Relaxed structures from a DFT study of Mo(N(CH3)2)4 adsorbed on Si-terminated tetragonal MoSi2(112) precovered with 4.8 CH3 per nm²

They can include metastable forms and reference structures, such as a clean host or a free molecule. Learned potentials proposed many of the starting structures, and made any amorphous part.

A slab (C16H48Mo33N4Si80, net moment 0.4 μB), relaxed in rev-vdW-DF2 with the first 64 atoms held:
181
Lattice="12.8556 0 0 -0.0108 12.8556 0 0 0 32.5" pbc="T T F"
Si 0.033 0.033 6
Si 6.461 0.033 6
Si 3.244 3.247 6
Si 9.672 3.247 6
Si 0.028 6.461 6
Si 6.456 6.461 6
Si 3.239 9.675 6
Si 9.667 9.675 6
Si 4.03 0.817 6.673
Si 10.458 0.817 6.673
Si 0.814 4.031 6.673
Si 7.242 4.031 6.673
Si 4.025 7.245 6.673
Si 10.453 7.245 6.673
Si 0.808 10.459 6.673
Si 7.236 10.459 6.673
Mo 1.63 1.631 7.321
Mo 8.058 1.631 7.321
Mo 4.841 4.845 7.321
Mo 11.269 4.845 7.321
Mo 1.624 8.059 7.321
Mo 8.052 8.059 7.321
Mo 4.836 11.273 7.321
Mo 11.263 11.273 7.321
Si 5.657 2.445 7.968
Si 12.085 2.445 7.968
Si 2.44 5.659 7.968
Si 8.868 5.659 7.968
Si 5.652 8.873 7.968
Si 12.079 8.873 7.968
Si 2.435 12.087 7.968
Si 8.863 12.087 7.968
Si 0.015 0.015 8.641
Si 6.443 0.015 8.641
Si 3.226 3.229 8.641
Si 9.654 3.229 8.641
Si 0.01 6.443 8.641
Si 6.438 6.443 8.641
Si 3.221 9.657 8.641
Si 9.649 9.657 8.641
Mo 4.042 0.829 9.289
Mo 10.47 0.829 9.289
Mo 0.826 4.043 9.289
Mo 7.253 4.043 9.289
Mo 4.037 7.257 9.289
Mo 10.465 7.257 9.289
Mo 0.82 10.471 9.289
Mo 7.248 10.471 9.289
Si 1.642 1.643 9.937
Si 8.069 1.643 9.937
Si 4.853 4.857 9.937
Si 11.281 4.857 9.937
Si 1.636 8.071 9.937
Si 8.064 8.071 9.937
Si 4.847 11.285 9.937
Si 11.275 11.285 9.937
Si 5.639 2.427 10.609
Si 12.066 2.427 10.609
Si 2.422 5.641 10.609
Si 8.85 5.641 10.609
Si 5.633 8.855 10.609
Si 12.061 8.855 10.609
Si 2.417 12.069 10.609
Si 8.845 12.069 10.609
Mo 6.442 0.013 11.245
Mo 9.652 3.226 11.249
Mo 0.007 6.442 11.246
Mo 3.218 9.654 11.249
Mo 0.012 0.013 11.255
Mo 3.224 3.225 11.264
Mo 6.432 6.438 11.255
Mo 9.646 9.653 11.251
Si 4.022 0.817 11.874
Si 10.454 0.81 11.87
Si 0.812 4.022 11.873
Si 7.233 4.026 11.877
Si 4.02 7.237 11.874
Si 10.448 7.239 11.871
Si 0.802 10.454 11.872
Si 7.229 10.453 11.871
Si 8.066 1.639 12.749
Si 1.632 1.631 12.775
Si 4.841 4.846 12.779
Si 11.277 4.853 12.756
Si 1.632 8.067 12.753
Si 8.056 8.062 12.762
Si 4.844 11.28 12.756
Si 11.268 11.277 12.759
Mo 5.635 2.411 13.139
Mo 12.053 2.419 13.128
Mo 2.407 5.637 13.131
Mo 8.844 5.631 13.127
Mo 5.623 8.847 13.129
Mo 12.051 8.847 13.127
Mo 2.408 12.054 13.123
Mo 8.836 12.057 13.124
Si 0.041 0.042 13.846
Si 6.5 0.03 13.828
Si 9.685 3.259 13.834
Si 0.032 6.49 13.828
Si 6.464 6.469 13.845
Si 3.248 9.687 13.837
Si 9.678 9.681 13.838
Si 3.252 3.249 13.865
Si 4.105 0.638 14.47
Si 10.387 0.794 14.472
Si 7.243 3.954 14.49
Si 0.695 4.059 14.47
Si 3.946 7.242 14.481
Si 10.407 7.204 14.482
Si 0.772 10.409 14.48
Si 7.218 10.387 14.483
C 4.154 0.436 16.37
C 10.308 0.786 16.381
C 7.33 3.995 16.401
C 0.521 4.181 16.371
C 10.402 7.198 16.393
C 3.942 7.269 16.393
C 0.774 10.378 16.392
C 7.202 10.397 16.393
H 12.315 4.38 16.595
H 4.065 12.215 16.597
H 9.261 0.93 16.694
H 8.195 4.584 16.741
H 0.981 9.351 16.736
H 6.197 10.682 16.748
H 5.081 0.832 16.811
H 3.293 0.947 16.823
H 10.929 1.58 16.818
H 7.411 2.968 16.794
H 6.412 4.449 16.804
H 1.133 4.998 16.782
H 10.639 6.185 16.757
H 4.317 6.304 16.766
H 2.909 7.401 16.756
H 9.394 7.461 16.752
H 11.132 7.911 16.805
H 4.575 8.078 16.788
H 7.418 9.381 16.762
H 12.631 10.666 16.761
H 1.529 11.06 16.811
H 7.944 11.098 16.804
H 10.635 12.663 16.76
H 0.796 3.232 16.856
H 4.48 3.037 17.137
H 0.478 1.076 17.332
H 2.83 3.575 17.523
C 3.856 3.518 17.91
H 4.233 4.549 18.053
H 1.871 0.474 18.269
C 0.833 0.827 18.352
H 11.728 2.749 18.657
H 0.201 12.845 18.723
H 5.878 2.06 19.006
N 0.757 1.978 19.247
N 3.893 2.77 19.164
H 0.8 4.971 19.315
C 12.24 2.36 19.558
C 5.249 2.661 19.69
H 5.729 3.654 19.788
H 11.653 1.496 19.925
H 1.993 6.179 19.873
Mo 2.294 2.609 20.245
C 1.277 5.403 20.206
H 12.224 3.146 20.326
H 3.839 0.124 20.543
H 5.244 2.174 20.675
H 0.494 5.905 20.806
N 1.937 4.362 20.991
C 3.302 0.113 21.502
H 2.588 12.113 21.496
N 2.608 1.38 21.713
H 3.406 5.667 21.821
C 2.655 4.916 22.134
H 4.03 12.788 22.307
H 3.17 4.117 22.685
H 1.953 5.418 22.827
H 1.072 0.548 22.939
C 1.818 1.368 22.939
H 1.286 2.321 23.059
H 2.47 1.221 23.821

A slab (C16H48Mo33N4Si80, net moment 0.4 μB), relaxed in rev-vdW-DF2 with the first 64 atoms held:
181
Lattice="12.8556 0 0 -0.0108 12.8556 0 0 0 32.5" pbc="T T F"
Si 0.033 0.033 6
Si 6.461 0.033 6
Si 3.244 3.247 6
Si 9.672 3.247 6
Si 0.028 6.461 6
Si 6.456 6.461 6
Si 3.239 9.675 6
Si 9.667 9.675 6
Si 4.03 0.817 6.673
Si 10.458 0.817 6.673
Si 0.814 4.031 6.673
Si 7.242 4.031 6.673
Si 4.025 7.245 6.673
Si 10.453 7.245 6.673
Si 0.808 10.459 6.673
Si 7.236 10.459 6.673
Mo 1.63 1.631 7.321
Mo 8.058 1.631 7.321
Mo 4.841 4.845 7.321
Mo 11.269 4.845 7.321
Mo 1.624 8.059 7.321
Mo 8.052 8.059 7.321
Mo 4.836 11.273 7.321
Mo 11.263 11.273 7.321
Si 5.657 2.445 7.968
Si 12.085 2.445 7.968
Si 2.44 5.659 7.968
Si 8.868 5.659 7.968
Si 5.652 8.873 7.968
Si 12.079 8.873 7.968
Si 2.435 12.087 7.968
Si 8.863 12.087 7.968
Si 0.015 0.015 8.641
Si 6.443 0.015 8.641
Si 3.226 3.229 8.641
Si 9.654 3.229 8.641
Si 0.01 6.443 8.641
Si 6.438 6.443 8.641
Si 3.221 9.657 8.641
Si 9.649 9.657 8.641
Mo 4.042 0.829 9.289
Mo 10.47 0.829 9.289
Mo 0.826 4.043 9.289
Mo 7.253 4.043 9.289
Mo 4.037 7.257 9.289
Mo 10.465 7.257 9.289
Mo 0.82 10.471 9.289
Mo 7.248 10.471 9.289
Si 1.642 1.643 9.937
Si 8.069 1.643 9.937
Si 4.853 4.857 9.937
Si 11.281 4.857 9.937
Si 1.636 8.071 9.937
Si 8.064 8.071 9.937
Si 4.847 11.285 9.937
Si 11.275 11.285 9.937
Si 5.639 2.427 10.609
Si 12.066 2.427 10.609
Si 2.422 5.641 10.609
Si 8.85 5.641 10.609
Si 5.633 8.855 10.609
Si 12.061 8.855 10.609
Si 2.417 12.069 10.609
Si 8.845 12.069 10.609
Mo 6.441 0.012 11.249
Mo 9.651 3.226 11.246
Mo 0.007 6.441 11.249
Mo 3.218 9.654 11.248
Mo 0.011 0.011 11.259
Mo 3.223 3.225 11.253
Mo 6.433 6.44 11.252
Mo 9.646 9.653 11.26
Si 4.024 0.812 11.874
Si 10.455 0.809 11.871
Si 0.809 4.025 11.872
Si 7.235 4.025 11.87
Si 4.019 7.239 11.871
Si 10.446 7.242 11.871
Si 0.801 10.455 11.876
Si 7.233 10.451 11.871
Si 1.632 1.634 12.771
Si 8.064 1.638 12.753
Si 4.844 4.848 12.761
Si 11.276 4.854 12.754
Si 1.631 8.066 12.754
Si 8.055 8.062 12.767
Si 4.844 11.28 12.755
Si 11.264 11.274 12.774
Mo 5.631 2.417 13.127
Mo 12.053 2.422 13.129
Mo 2.413 5.633 13.128
Mo 8.839 5.629 13.121
Mo 5.622 8.844 13.123
Mo 12.054 8.841 13.136
Mo 2.412 12.057 13.13
Mo 8.831 12.061 13.13
Si 6.471 0.048 13.835
Si 3.254 3.254 13.843
Si 9.677 3.269 13.83
Si 0.046 6.468 13.837
Si 6.464 6.467 13.84
Si 3.26 9.679 13.831
Si 0.041 0.042 13.855
Si 9.673 9.678 13.856
Si 4.015 0.752 14.484
Si 10.352 0.839 14.466
Si 0.758 4.004 14.48
Si 7.2 3.986 14.481
Si 10.454 7.143 14.47
Si 3.986 7.198 14.481
Si 0.827 10.36 14.481
Si 7.157 10.444 14.473
C 4.049 0.762 16.396
C 10.287 0.914 16.374
C 0.76 4.014 16.392
C 7.208 3.961 16.393
C 10.443 6.985 16.374
C 3.966 7.198 16.392
C 0.94 10.318 16.392
C 7.03 10.455 16.381
H 10.566 5.919 16.626
H 9.234 0.893 16.701
H 7.47 2.947 16.738
H 2.954 7.456 16.744
H 0.988 9.268 16.725
H 5.974 10.612 16.656
H 1.84 10.847 16.738
H 10.799 0.036 16.797
H 3.08 1.121 16.776
H 4.848 1.413 16.78
H 10.768 1.829 16.751
H 1.093 3.027 16.751
H 6.197 4.197 16.764
H 12.592 4.187 16.762
H 7.926 4.683 16.809
H 1.43 4.789 16.794
H 4.206 6.186 16.757
H 9.469 7.317 16.768
H 11.248 7.564 16.848
H 4.689 7.915 16.809
H 7.343 9.476 16.777
H 0.052 10.786 16.847
H 7.643 11.249 16.834
H 4.194 12.591 16.769
H 10.867 9.977 17.116
H 0.937 0.21 17.482
H 9.808 11.232 17.817
C 10.276 10.258 18.008
H 9.473 9.506 18.119
H 12.45 1.177 18.152
C 0.559 0.714 18.392
H 1.275 1.518 18.649
H 12.405 8.729 18.676
H 8.302 0.504 19.042
H 2.139 11.499 19.021
N 11.084 10.309 19.223
H 10 2.365 19.253
C 11.737 9.033 19.502
N 0.412 12.648 19.515
H 10.983 8.233 19.632
C 8.785 0.044 19.926
H 8.638 11.811 19.86
C 1.692 12.041 19.875
N 10.204 0.383 19.967
C 10.413 1.819 20.123
H 11.486 2.047 20.193
Mo 11.593 11.921 20.167
H 2.412 12.82 20.189
H 12.333 9.101 20.424
H 1.562 11.334 20.708
H 8.254 0.41 20.826
H 9.911 2.205 21.031
H 10.371 9.939 22.029
N 11.819 11.473 22.048
H 0.366 0.159 22.419
C 10.941 10.544 22.748
C 12.573 12.311 22.972
H 11.53 9.858 23.387
H 10.223 11.073 23.405
H 11.917 0.037 23.638
H 0.368 11.69 23.618

A slab (C16H48Mo33N4Si80, net moment 0.4 μB), relaxed in rev-vdW-DF2 with the first 64 atoms held:
181
Lattice="12.8556 0 0 -0.0108 12.8556 0 0 0 32.5" pbc="T T F"
Si 0.033 0.033 6
Si 6.461 0.033 6
Si 3.244 3.247 6
Si 9.672 3.247 6
Si 0.028 6.461 6
Si 6.456 6.461 6
Si 3.239 9.675 6
Si 9.667 9.675 6
Si 4.03 0.817 6.672
Si 10.458 0.817 6.672
Si 0.814 4.031 6.672
Si 7.242 4.031 6.672
Si 4.025 7.245 6.672
Si 10.453 7.245 6.672
Si 0.808 10.459 6.672
Si 7.236 10.459 6.672
Mo 1.63 1.631 7.321
Mo 8.058 1.631 7.321
Mo 4.841 4.845 7.321
Mo 11.269 4.845 7.321
Mo 1.624 8.059 7.321
Mo 8.052 8.059 7.321
Mo 4.836 11.273 7.321
Mo 11.263 11.273 7.321
Si 5.657 2.445 7.968
Si 12.085 2.445 7.968
Si 2.44 5.659 7.968
Si 8.868 5.659 7.968
Si 5.652 8.873 7.968
Si 12.079 8.873 7.968
Si 2.435 12.087 7.968
Si 8.863 12.087 7.968
Si 0.015 0.015 8.641
Si 6.443 0.015 8.641
Si 3.226 3.229 8.641
Si 9.654 3.229 8.641
Si 0.01 6.443 8.641
Si 6.438 6.443 8.641
Si 3.221 9.657 8.641
Si 9.649 9.657 8.641
Mo 4.042 0.829 9.289
Mo 10.47 0.829 9.289
Mo 0.826 4.043 9.289
Mo 7.253 4.043 9.289
Mo 4.037 7.257 9.289
Mo 10.465 7.257 9.289
Mo 0.82 10.471 9.289
Mo 7.248 10.471 9.289
Si 1.642 1.643 9.937
Si 8.069 1.643 9.937
Si 4.853 4.857 9.937
Si 11.281 4.857 9.937
Si 1.636 8.071 9.937
Si 8.064 8.071 9.937
Si 4.847 11.285 9.937
Si 11.275 11.285 9.937
Si 5.639 2.427 10.609
Si 12.066 2.427 10.609
Si 2.422 5.641 10.609
Si 8.85 5.641 10.609
Si 5.633 8.855 10.609
Si 12.061 8.855 10.609
Si 2.417 12.069 10.609
Si 8.845 12.069 10.609
Mo 0.011 0.012 11.25
Mo 9.65 3.225 11.249
Mo 3.217 9.653 11.25
Mo 6.44 0.013 11.258
Mo 3.224 3.227 11.257
Mo 0.007 6.44 11.251
Mo 6.433 6.439 11.251
Mo 9.646 9.655 11.251
Si 4.026 0.812 11.871
Si 10.45 0.812 11.873
Si 0.811 4.024 11.871
Si 7.236 4.024 11.873
Si 4.019 7.238 11.873
Si 10.447 7.24 11.871
Si 0.801 10.452 11.871
Si 7.229 10.456 11.872
Si 1.636 1.637 12.766
Si 8.061 1.635 12.772
Si 4.843 4.848 12.763
Si 11.276 4.853 12.761
Si 1.628 8.064 12.753
Si 8.058 8.066 12.762
Si 4.839 11.279 12.766
Si 11.267 11.278 12.755
Mo 5.629 2.419 13.138
Mo 12.057 2.417 13.122
Mo 2.41 5.634 13.134
Mo 8.841 5.632 13.125
Mo 5.623 8.845 13.124
Mo 12.051 8.846 13.129
Mo 2.404 12.057 13.119
Mo 8.837 12.057 13.133
Si 0.042 0.042 13.837
Si 9.685 3.259 13.833
Si 0.031 6.481 13.839
Si 6.459 6.476 13.836
Si 3.243 9.689 13.836
Si 9.681 9.682 13.839
Si 6.469 0.037 13.854
Si 3.243 3.264 13.852
Si 3.965 0.79 14.463
Si 10.435 0.763 14.479
Si 0.716 4.033 14.475
Si 7.188 4.021 14.478
Si 3.948 7.243 14.481
Si 10.399 7.207 14.482
Si 0.758 10.424 14.481
Si 7.218 10.385 14.476
C 3.833 0.681 16.365
C 10.457 0.782 16.391
C 0.613 4.026 16.383
C 7.274 4.049 16.393
C 10.384 7.19 16.394
C 3.981 7.263 16.392
C 7.216 10.286 16.385
C 0.753 10.415 16.392
H 2.787 0.889 16.646
H 8.172 3.5 16.72
H 12.417 4.189 16.674
H 10.627 6.175 16.748
H 9.371 7.441 16.749
H 7.401 9.24 16.679
H 1.013 9.405 16.75
H 4.05 12.501 16.669
H 9.478 1.125 16.758
H 11.242 1.449 16.779
H 0.922 3.04 16.767
H 6.387 3.566 16.829
H 1.239 4.809 16.836
H 7.351 5.083 16.764
H 4.384 6.303 16.751
H 2.955 7.375 16.781
H 11.105 7.906 16.817
H 4.608 8.082 16.775
H 6.224 10.575 16.768
H 12.595 10.654 16.753
H 7.985 10.931 16.835
H 1.468 11.141 16.807
H 10.616 12.615 16.768
H 4.5 1.375 16.898
H 6.55 0.348 17.307
H 3.527 3.463 17.33
H 7.47 1.717 17.987
H 4.834 4.426 18.076
C 7.069 0.72 18.21
C 3.852 3.972 18.257
H 7.917 0.038 18.409
H 3.127 4.783 18.459
H 2.261 1.862 18.798
H 4.986 11.957 18.808
H 8.868 3.948 19.261
H 7.081 5.733 19.299
N 6.188 0.776 19.373
N 3.916 3.064 19.398
C 2.624 2.438 19.669
C 5.577 12.332 19.664
H 1.864 3.208 19.9
H 6.364 11.583 19.878
H 8.529 2.399 20.084
C 8.347 3.482 20.119
N 6.916 3.764 20.059
Mo 5.55 2.404 20.207
C 6.642 5.194 20.16
H 5.559 5.38 20.164
H 2.7 1.757 20.53
H 4.917 12.401 20.54
H 8.8 3.885 21.045
H 7.076 5.625 21.082
N 5.19 2.03 22.082
H 6.696 0.563 22.25
H 3.713 3.525 22.272
C 6.046 1.171 22.893
C 4.332 2.875 22.905
H 5.435 0.487 23.513
H 3.659 2.256 23.529
H 6.685 1.76 23.58
H 4.922 3.515 23.591

A slab (C16H48Mo33N4Si80, net moment 0.4 μB), relaxed in rev-vdW-DF2 with the first 64 atoms held:
181
Lattice="12.8556 0 0 -0.0108 12.8556 0 0 0 32.5" pbc="T T F"
Si 0.033 0.033 6
Si 6.461 0.033 6
Si 3.244 3.247 6
Si 9.672 3.247 6
Si 0.028 6.461 6
Si 6.456 6.461 6
Si 3.239 9.675 6
Si 9.667 9.675 6
Si 4.03 0.817 6.673
Si 10.458 0.817 6.673
Si 0.814 4.031 6.673
Si 7.242 4.031 6.673
Si 4.025 7.245 6.673
Si 10.453 7.245 6.673
Si 0.808 10.459 6.673
Si 7.236 10.459 6.673
Mo 1.63 1.631 7.321
Mo 8.058 1.631 7.321
Mo 4.841 4.845 7.321
Mo 11.269 4.845 7.321
Mo 1.624 8.059 7.321
Mo 8.052 8.059 7.321
Mo 4.836 11.273 7.321
Mo 11.263 11.273 7.321
Si 5.657 2.445 7.968
Si 12.085 2.445 7.968
Si 2.44 5.659 7.968
Si 8.868 5.659 7.968
Si 5.652 8.873 7.968
Si 12.079 8.873 7.968
Si 2.435 12.087 7.968
Si 8.863 12.087 7.968
Si 0.015 0.015 8.641
Si 6.443 0.015 8.641
Si 3.226 3.229 8.641
Si 9.654 3.229 8.641
Si 0.01 6.443 8.641
Si 6.438 6.443 8.641
Si 3.221 9.657 8.641
Si 9.649 9.657 8.641
Mo 4.042 0.829 9.289
Mo 10.47 0.829 9.289
Mo 0.826 4.043 9.289
Mo 7.253 4.043 9.289
Mo 4.037 7.257 9.289
Mo 10.465 7.257 9.289
Mo 0.82 10.471 9.289
Mo 7.248 10.471 9.289
Si 1.642 1.643 9.937
Si 8.069 1.643 9.937
Si 4.853 4.857 9.937
Si 11.281 4.857 9.937
Si 1.636 8.071 9.937
Si 8.064 8.071 9.937
Si 4.847 11.285 9.937
Si 11.275 11.285 9.937
Si 5.639 2.427 10.609
Si 12.066 2.427 10.609
Si 2.422 5.641 10.609
Si 8.85 5.641 10.609
Si 5.633 8.855 10.609
Si 12.061 8.855 10.609
Si 2.417 12.069 10.609
Si 8.845 12.069 10.609
Mo 0.006 6.44 11.249
Mo 9.645 9.653 11.25
Mo 0.013 0.013 11.256
Mo 6.439 0.011 11.25
Mo 3.222 3.225 11.254
Mo 9.651 3.226 11.251
Mo 6.435 6.44 11.251
Mo 3.219 9.655 11.256
Si 4.026 0.809 11.875
Si 10.455 0.811 11.871
Si 0.808 4.024 11.874
Si 7.236 4.026 11.872
Si 4.019 7.241 11.872
Si 10.445 7.238 11.871
Si 0.804 10.454 11.869
Si 7.228 10.453 11.873
Si 1.63 1.633 12.758
Si 8.065 1.638 12.762
Si 4.846 4.85 12.764
Si 11.273 4.85 12.753
Si 1.63 8.065 12.764
Si 8.056 8.064 12.756
Si 4.839 11.278 12.77
Si 11.27 11.279 12.766
Mo 5.631 2.418 13.127
Mo 12.054 2.42 13.134
Mo 2.411 5.632 13.124
Mo 8.84 5.632 13.13
Mo 5.625 8.843 13.133
Mo 12.049 8.843 13.118
Mo 2.407 12.06 13.137
Mo 8.836 12.058 13.121
Si 6.473 0.044 13.836
Si 3.244 3.26 13.843
Si 9.677 3.265 13.84
Si 0.032 6.477 13.835
Si 6.469 6.468 13.839
Si 9.677 9.684 13.835
Si 0.034 0.049 13.852
Si 3.249 9.68 13.851
Si 3.967 0.81 14.481
Si 10.369 0.809 14.471
Si 0.73 4.036 14.484
Si 7.195 3.989 14.482
Si 4.003 7.175 14.474
Si 10.403 7.211 14.482
Si 0.75 10.42 14.457
Si 7.214 10.405 14.481
C 4.083 0.794 16.392
C 10.27 0.801 16.379
C 7.182 3.978 16.393
C 0.746 4.081 16.396
C 3.996 7.094 16.383
C 10.407 7.211 16.394
C 0.651 10.332 16.36
C 7.256 10.402 16.393
H 9.219 0.95 16.675
H 4.162 6.049 16.693
H 0.884 9.302 16.679
H 12.471 10.555 16.668
H 4.748 12.83 16.683
H 3.099 0.608 16.849
H 10.888 1.593 16.826
H 4.499 1.74 16.774
H 7.42 2.963 16.752
H 1.138 3.126 16.779
H 6.171 4.236 16.75
H 12.572 4.205 16.77
H 7.907 4.692 16.811
H 1.373 4.903 16.772
H 10.671 6.204 16.757
H 3.009 7.407 16.761
H 9.396 7.453 16.761
H 4.778 7.731 16.823
H 11.124 7.942 16.798
H 7.462 9.38 16.75
H 6.272 10.707 16.782
H 8.025 11.086 16.781
H 10.584 12.674 16.761
H 1.34 11.033 16.85
H 0.997 0.893 17.309
H 3.992 10.743 17.351
H 2.804 9.652 18.107
H 12.798 12.521 18.072
C 0.473 0.615 18.245
C 3.743 10.191 18.278
H 12.572 1.397 18.441
H 4.544 9.449 18.45
H 2.629 2.133 18.802
H 5.272 12.323 18.904
H 0.448 8.413 19.209
H 11.526 10.21 19.184
N 1.378 0.506 19.383
N 3.627 11.072 19.436
C 2.045 1.775 19.669
C 4.898 11.721 19.753
H 1.299 2.556 19.913
N 0.609 10.361 20.025
H 5.668 10.962 19.989
H 1.96 8.738 20.105
C 0.878 8.927 20.091
C 12.032 10.642 20.069
H 11.851 11.725 20.074
Mo 1.973 11.717 20.213
H 2.726 1.668 20.527
H 4.786 12.382 20.625
H 0.429 8.472 20.994
H 11.562 10.203 20.97
N 2.3 12.077 22.098
H 0.824 0.711 22.243
H 3.757 10.566 22.307
C 1.45 0.086 22.896
C 3.132 11.218 22.932
H 2.056 0.755 23.536
H 2.522 10.58 23.601
H 3.799 11.825 23.573
H 0.774 12.358 23.563

A slab (C16H48Mo33N4Si80), relaxed in rev-vdW-DF2 with the first 64 atoms held:
181
Lattice="12.8556 0 0 -0.0108 12.8556 0 0 0 32.5" pbc="T T F"
Si 0.033 0.033 6
Si 6.461 0.033 6
Si 3.244 3.247 6
Si 9.672 3.247 6
Si 0.028 6.461 6
Si 6.456 6.461 6
Si 3.239 9.675 6
Si 9.667 9.675 6
Si 4.03 0.817 6.672
Si 10.458 0.817 6.672
Si 0.814 4.031 6.672
Si 7.242 4.031 6.672
Si 4.025 7.245 6.672
Si 10.453 7.245 6.672
Si 0.808 10.459 6.672
Si 7.236 10.459 6.672
Mo 1.63 1.631 7.321
Mo 8.058 1.631 7.321
Mo 4.841 4.845 7.321
Mo 11.269 4.845 7.321
Mo 1.624 8.059 7.321
Mo 8.052 8.059 7.321
Mo 4.836 11.273 7.321
Mo 11.263 11.273 7.321
Si 5.657 2.445 7.968
Si 12.085 2.445 7.968
Si 2.44 5.659 7.968
Si 8.868 5.659 7.968
Si 5.652 8.873 7.968
Si 12.079 8.873 7.968
Si 2.435 12.087 7.968
Si 8.863 12.087 7.968
Si 0.015 0.015 8.641
Si 6.443 0.015 8.641
Si 3.226 3.229 8.641
Si 9.654 3.229 8.641
Si 0.01 6.443 8.641
Si 6.438 6.443 8.641
Si 3.221 9.657 8.641
Si 9.649 9.657 8.641
Mo 4.042 0.829 9.289
Mo 10.47 0.829 9.289
Mo 0.826 4.043 9.289
Mo 7.253 4.043 9.289
Mo 4.037 7.257 9.289
Mo 10.465 7.257 9.289
Mo 0.82 10.471 9.289
Mo 7.248 10.471 9.289
Si 1.642 1.643 9.937
Si 8.069 1.643 9.937
Si 4.853 4.857 9.937
Si 11.281 4.857 9.937
Si 1.636 8.071 9.937
Si 8.064 8.071 9.937
Si 4.847 11.285 9.937
Si 11.275 11.285 9.937
Si 5.639 2.427 10.609
Si 12.066 2.427 10.609
Si 2.422 5.641 10.609
Si 8.85 5.641 10.609
Si 5.633 8.855 10.609
Si 12.061 8.855 10.609
Si 2.417 12.069 10.609
Si 8.845 12.069 10.609
Mo 0.011 0.014 11.242
Mo 6.453 0.019 11.21
Mo 9.654 3.223 11.237
Mo 3.219 9.643 11.239
Mo 9.656 9.666 11.205
Mo 3.219 3.246 11.28
Mo 0.027 6.436 11.292
Mo 6.426 6.443 11.258
Si 0.784 4.036 11.839
Si 4.061 0.807 11.882
Si 10.441 0.797 11.875
Si 7.238 4.017 11.882
Si 4.019 7.245 11.864
Si 10.456 7.262 11.89
Si 0.792 10.456 11.879
Si 7.254 10.471 11.886
Si 1.648 1.612 12.734
Si 8.015 1.571 12.686
Si 4.849 4.822 12.717
Si 1.611 8.071 12.72
Si 11.214 11.229 12.688
Si 11.281 4.881 12.824
Si 8.07 8.111 12.756
Si 4.912 11.315 12.815
Mo 12.045 2.398 13.095
Mo 8.833 5.636 13.091
Mo 5.624 8.848 13.131
Mo 8.82 12.043 13.144
Mo 2.414 12.055 13.093
Mo 5.637 2.413 13.154
Mo 12.047 8.85 13.154
Mo 2.418 5.621 13.285
Si 0.032 0.02 13.792
Si 9.68 3.232 13.767
Si 6.485 6.439 13.821
Si 3.24 9.703 13.777
Si 3.308 3.18 13.882
Si 0.038 6.532 13.931
Si 0.876 3.759 14.34
Si 6.699 0.214 14.359
Si 4.225 0.47 14.441
Si 4.067 7.166 14.427
Si 10.035 7.505 14.428
Si 9.878 9.952 14.378
Si 10.432 0.781 14.496
Si 7.34 3.936 14.512
Si 7.213 10.412 14.465
Si 0.779 10.472 14.497
H 4.926 4.29 16.029
H 11.818 4.992 16.137
Mo 2.212 5.575 16.083
C 7.025 0.733 16.187
N 0.766 3.872 16.192
C 10.46 10.314 16.176
H 11.008 11.263 16.155
C 3.898 0.172 16.316
H 8.032 1.16 16.251
H 0.616 1.748 16.252
C 9.662 7.155 16.284
N 3.856 7.27 16.267
C 10.485 0.867 16.426
C 7.695 4.086 16.411
H 12.31 7.041 16.371
H 8.563 7.22 16.366
H 2.343 8.743 16.371
H 4.011 9.393 16.356
C 7.074 10.22 16.371
C 0.9 10.762 16.402
H 2.818 0.257 16.501
H 6.31 1.505 16.491
H 11.607 3.256 16.455
H 9.94 6.122 16.54
H 11.154 9.539 16.521
H 4.175 11.981 16.514
H 2.249 2.392 16.564
H 8.782 3.981 16.556
H 5.629 6.134 16.568
H 7.362 9.191 16.634
C 1.184 2.559 16.745
C 12.243 4.13 16.661
C 3.362 8.58 16.73
H 6.025 10.371 16.671
H 1.931 11.023 16.678
H 0.253 11.612 16.667
H 11.516 0.756 16.797
H 10.102 1.839 16.774
H 7.415 5.08 16.79
H 9.867 0.08 16.876
H 4.477 2.835 16.934
H 9.641 10.404 16.903
H 7.707 10.914 16.939
H 6.945 12.755 16.9
H 4.445 0.811 17.021
H 7.196 3.318 17.012
C 4.565 3.935 17.004
C 5.091 6.972 17.019
H 5.758 7.848 17.009
H 10.108 7.847 17.008
H 0.575 9.899 16.996
N 3.292 4.531 17.347
C 12.725 7.147 17.379
N 1.219 6.621 17.451
H 12.709 8.223 17.636
H 12.258 4.322 17.747
H 0.975 2.521 17.824
H 5.317 4.157 17.783
H 3.371 8.622 17.828
H 12.06 6.641 18.105
H 4.85 6.721 18.065
C 2.905 4.103 18.688
H 3.02 3.01 18.804
C 1.758 6.969 18.764
H 1.868 4.374 18.914
H 2.809 6.684 18.865
H 1.663 8.054 18.959
H 3.565 4.575 19.441
H 1.178 6.458 19.557
